Calculated properties

| formula | symmetry | case | functional | remark | E_surf [J m⁻²] | experiment |
|---|---|---|---|---|---|---|
| ordered ReNi₂Ga₀.₅Al₀.₅ | C2/m | (100)-oriented surface, 3.5 Å film | PBEsol | - | 2.55 | - |
| AuPt | P6̄m2 | (112̄0)-oriented surface, 12.5 Å film | PBEsol | - | 1.64 | - |
| SnTi₂ | P6₃/mmc | (112̄0)-oriented surface, 7.0 Å film | PBE | doubtful: it includes the strain energy of another functional's geometry | 1.41 | - |
| Cd₂Te₃Zn | P3m1 | (112̄0)-oriented surface, 4.6 Å film | PBE | - | 0.15 | - |
| barium diselenide | C2/c | (010)-oriented surface, 7.2 Å film | r2SCAN+D3(BJ) | - | 0.72 | - |
| niobium monophosphide | I4₁md | (110)-oriented surface, 10.6 Å film | PBEsol | - | 2.50 | - |
| hcp Fe | P63/mmc | (10-11) surface, 7.5 Å film | PBE | doubtful | 3.30 | Fe (phase not stated): mean surface energy 2.1 J/m² (generally measured just below melting point) |
| Al₃Cu | C2/m | (010)-oriented surface, 9.8 Å film | PBEsol | - | 1.12 | - |
| Ca2VN3 | C2/c | (001) surface, 11.5 Å film | PBEsol | - | 1.15 | - |
| NiCu2 | Immm | (100) surface, 5.0 Å film | r2SCAN | doubtful: it includes the strain energy of another functional's geometry | 2.09 | - |
| Ge₂Ni₂Sr | I4/mmm | (100)-oriented surface, 4.2 Å film | PBE | - | 0.95 | - |
| ClMg₂P | P6̄m2 | (112̄0)-oriented surface, 13.4 Å film | LDA | doubtful: it includes the strain energy of another functional's geometry | 0.38 | - |
| Na₂OSe | P4/mmm | (110)-oriented surface, 6.2 Å film | MACE-MPA-0 (machine-learned potential) | - | 0.36 | - |
| MoRu | P-6m2 | (11-20) surface, 9.6 Å film | PBEsol | - | 2.98 | - |
| ordered InP₀.₅Sb₀.₅ | R3m | (112̄0)-oriented surface, 8.9 Å film | LDA | - | 0.56 | - |
| ordered Ta₀.₅Nb₀.₅N | Amm2 | (100)-oriented surface, 7.4 Å film | SCAN | doubtful: it includes the strain energy of another functional's geometry | 3.26 | - |
| NaLiGa8 | C2/m | (010) surface, 4.2 Å film | PET-OMat-S (machine-learned potential) | - | 0.49 | - |
| baddeleyite-type NOTa | - | (001)-oriented surface, 10.3 Å film | PET-OMat-S (machine-learned potential) | - | 1.71 | - |
| AsGa₃Sb₂ | Imm2 | (100)-oriented surface, 8.4 Å film | PET-MAD-S 1.6 (machine-learned potential) | - | 0.57 | - |
| CoAg | P-6m2 | (11-20) surface, 9.3 Å film | LDA | doubtful: it includes the strain energy of another functional's geometry | 1.56 | - |
| GeN₄Si₂ | P2₁/m | (010)-oriented surface, 4.4 Å film | PET-OMat-S+D3(BJ) (machine-learned potential) | - | 2.84 | - |
| AuCuGe2 | P-3m1 | (10-10) surface, 6.9 Å film | PBE | - | 0.60 | - |
| stishovite (silicon(IV) oxide) | P4₂/mnm | (101)-oriented surface, 11.3 Å film | rVV10 | doubtful: it includes the strain energy of another functional's geometry | 2.15 | SiO2 (amorphous): mean surface energy 0.259 J/m² (296 K, heat of solution) |
| Pb₂W | P6₂22 | (0001)-oriented surface, 7.6 Å film | PBE | - | 0.60 | - |
| FeB-type YNi | Pnma | (001) surface, 11.0 Å film | PET-OMat-S (machine-learned potential) | - | 1.16 | - |
| Ba₃In₂O₆ | I4/mmm | (101)-oriented surface, 8.2 Å film | PBEsol | - | 0.70 | - |
| GeSiW | I4mm | (100)-oriented surface, 4.9 Å film | PBEsol | - | 2.42 | - |
| D023 zirconium trialuminide | - | (100)-oriented surface, 6.0 Å film | r2SCAN | doubtful: it includes the strain energy of another functional's geometry | 1.83 | - |
| tungsten monophosphide | P6̄m2 | (112̄0)-oriented surface, 9.6 Å film | PBEsol | - | 2.65 | - |
| CuH₂Li | I4̄2d | (110)-oriented surface, 9.0 Å film | PBE | - | 0.56 | - |
| rock-salt yttrium(III) nitride | Fm3̄m | (001)-oriented surface, 9.8 Å film | SevenNet-l3i5 (machine-learned potential) | - | 0.91 | - |
| LaOSbZn | P4/nmm | (100)-oriented surface, 6.3 Å film | optB88-vdW | doubtful: it includes the strain energy of another functional's geometry | 0.96 | - |